We ran binary-encounter-Bethe (BEB) theory on G0W0 levels//ωB97X-D3(BJ) on gaseous Cr(CO)4 (name: tetracarbonylchromium) (remark: not checked against measurements) and found that its total electron-impact ionization cross section at 50 eV is 14.7 Å², its total electron-impact ionization cross section at 70 eV is 16.4 Å², its total electron-impact ionization cross section at 100 eV is 16.8 Å², its total electron-impact ionization cross section at 200 eV is 14.4 Å², its total electron-impact ionization cross section at 500 eV is 9.11 Å² and its total electron-impact ionization cross section at 1000 eV is 5.69 Å².
When gaseous RuEt(CO) (name: carbonyl(ethyl)ruthenium) is calculated with binary-encounter-Bethe (BEB) theory on G0W0 levels//ωB97X-D3(BJ) (remark: not checked against measurements), the total electron-impact ionization cross section at 50 eV is 16.4 Å², the total electron-impact ionization cross section at 70 eV is 17.2 Å², the total electron-impact ionization cross section at 100 eV is 16.7 Å², the total electron-impact ionization cross section at 200 eV is 13.4 Å², the total electron-impact ionization cross section at 500 eV is 7.98 Å² and the total electron-impact ionization cross section at 1000 eV is 4.86 Å².